DFT results

At the r2SCAN meta-GGA level, a Ga atom (bonded to 4 O; 3.20 Å from the defect) at interstitial H (charge +1; as a hydroxyl; nearest metals Ga at 2.5 Å, Ga at 2.5 Å, Ga at 2.8 Å, Ga at 2.9 Å and Ga at 3.2 Å) in amorphous Ga2O3 (remark: such values missed their lab check; a learned potential made the glass; includes a lasting rearrangement of the glass) shows a ⁷¹Ga C_Q of -13.5 MHz and an asymmetry parameter of the nuclear quadrupole interaction of 0.75.
According to rev-vdW-DF2, CH3N(CH3)CH2C(CH3)O(ads) → CH3N(CH3)CHC(CH3)O(ads) + H(ads) on Al/Cu-terminated η2-CuAl(001) in the b < c < a axis setting (remark: a much lower path may exist) has a r(C···H) of the scissile bond in the transition structure of 1.48 Å, a rigid-slab imaginary frequency at the first-order saddle point, given as a positive number of 810 1/cm, a transition-state net Bader charge of the adsorbate of -0.86 e and a ΔE_ZPE‡ for the forward reaction of -0.20 eV.
At the DFT-LDA level, a PtSSe (S-Pt-Se from the bottom) on ZrS2 bilayer sliding from AbC AcB to AbC BaC stacking (sites lettered from the bottom, anions in capitals, strained to a common lattice) (remark: not checked against measurements) shows a τ_max for interlayer sliding out of AbC AcB stacking of 421 MPa.
At the r2SCAN meta-GGA level, an O atom (bonded to 2 In and 1 Ga; to 3 In and 1 Ga without the defect; 3.86 Å from the defect) at an O vacancy with one H 2.3 Å away (charge -1; as H on metal; the missing O was bonded to 2 In and 2 Ga; the metals nearest to the vacant site are In at 1.8 Å, Ga at 2.2 Å, In at 2.4 Å, Ga at 2.4 Å and In at 2.8 Å) in amorphous mixed oxide of indium, gallium and zinc in the atomic proportions 3:2:1 (remark: such values missed their lab check; a learned potential made the glass; metals trap two of the electrons, and in HSE06 such forms are almost never as stable as charge +1) shows an electric quadrupole coupling constant C_Q of the O-17 nucleus of 4.42 MHz and an asymmetry parameter of the nuclear quadrupole interaction of 0.62.